{"compound": "Ge2 Ru2 Sr1", "space_group": "I4/mmm, #139", "method": "GGA-PBE", "density [g/cm^3]": 7.36, "E_hull (compound itself excluded from the hull) [meV per atom]": -123, "atomization energy per atom [eV per atom]": 4.99, "density of states at the Fermi level [per eV per atom]": 0.40}
{"compound": "Al1 F6 Ni1", "space_group": "P2_1/c, #14", "method": "r2SCAN+U", "remark": "the magnetic order is undecided", "magnetic moment [μB/atom]": 0.12}